(110) face of silicon in which every outermost atom carries one hydrogen atom, reaction Si-H* + BuSH → Si-SBu* + H2 (BuSH = butanethiol), 1.25 nm² cell by rev-vdW-DF2//r²SCAN+rVV10 (remark: not checked against measurements) → adsorbed-product state energy with respect to the isolated reactants -0.78 eV, ΔEr for non-interacting reactants going to non-interacting products -0.73 eV, by-product desorption energy 0.05 eV
InGaZnO4 in a low-density amorphous state at 4.75 g/cm³, Zn atom (bonded to 3 O at 1.86 to 1.90 Å), defect-free, quenched sample 2 by LAK on r²SCAN geometries (remark: such values missed their lab check; a learned potential made the glass) → C_Q(⁶⁷Zn) 53.6 MHz
perovskite SrTiO3 supercell of 8 formula units with 2 Ti replaced by Ga and 1 O removed, lowest arrangement found, stress-free, space group Pmm2, pseudocubic axes a ≤ b ≤ c by r²SCAN+rVV10 (remark: this method missed its lab check; the cell is polar, so this may be a frozen ferroelectric's response; its symmetry isn't settled; omits the quantum motion that keeps real SrTiO3 non-polar) → soft-mode frequency (E ∥ a) 44 1/cm, frequency of the b-polarised soft phonon -17 1/cm, soft phonon frequency for polarization along c 60 1/cm, soft-mode fraction of the ionic dielectric constant along a 0.12, relative weight of the soft mode in the phonon part of the permittivity (E ∥ b) 0.39, fractional soft-mode contribution to ε_ion along c 0.97
Al3Ni2 in P-3m1, O diffusing interstitially by RPBE on rescaled r²SCAN geometries (remark: not checked against measurements; a lower path may have been missed; reaching this path from the most stable site may cost more) → energy barrier to diffusion parallel to the (001) plane uncorrected for zero-point vibrations 0.76 eV, ZPE-corrected (001) in-plane migration barrier (ZPE from r2SCAN) 0.75 eV